First-principles data

Calculations on C18H8N4O2 [P21/c, monoclinic] (at 1 GPa) with r2SCAN+D3(BJ) yield a calculated E_g^dir of 1.480 eV.